Computed values

bare TiSi2 (001) substrate (C54 phase), surface Ti atom (bonded to H and 8 Si, and to C and Si of the adsorbate; level with the adsorbate-free surface's top heavy atom) beside reacted SiMe3(OMe) (split into C3H9Si (on Si and Ti) and CH3O (on Ti)), areal coverage of 0.64 per square nanometer
functional: r²SCAN ΔSCF on r²SCAN+rVV10 geometries
remark: its lab check passed, but had no case like this; the thin slab distorts; the surface is metastable, as it has a lower form; its calibration, in a metal, may not carry over; other products may be lower
EB(Ti 2p3/2) (EF = 0, calibrated to one experimental line): 453.84 eV

clean TiN(100) surface, surface Ti atom (bonded to 5 N and H, and to Si of the adsorbate; 0.1 Å below the adsorbate-free surface's top heavy atom) beside the adsorbed product of the step SiH3(NiPr2) → SiH3* + NiPr2*, areal coverage of 0.86 per square nanometer
functional: PBEsol ΔSCF on r²SCAN+rVV10 geometries
remark: its lab check passed, but had no case like this; its calibration, in a metal, may not carry over; the product may have lower forms
EB(Ti 2p3/2) (EF = 0, calibrated to one experimental line): 454.85 eV

bare TiO2 anatase (101) surface, surface Ti atom (bonded to 5 O, and to N of the adsorbate; 0.8 Å below the adsorbate-free surface's top heavy atom) beside intact adsorbed NF3, areal coverage of 0.86 per square nanometer
functional: HSE06 ΔSCF on r²SCAN+rVV10 geometries
remark: its lab check passed, but had no case like this; its calibration, in a metal, may not carry over; at best metastable, as a reacted form is lower; less sure for a transition metal in a compound
Ti 2p3/2 BE (vs. E_vac of the adsorbate-free surface, one-point calibration to experiment): 463.57 eV

clean (111) surface of iridium, Ti atom (in Cl3Ti; bonded to 3 Cl, and to 3 Ir of the surface) of the adsorbed product of the step TiCl4 → TiCl3* + Cl*, areal coverage of 0.98 per square nanometer
functional: r²SCAN ΔSCF on r²SCAN+rVV10 geometries
remark: its lab check passed, but had no case like this; its calibration, in a metal, may not carry over; the product may have lower forms; less sure for a transition metal in a compound
EB(Ti 2p3/2) (EF = 0, calibrated to one experimental line): 455.19 eV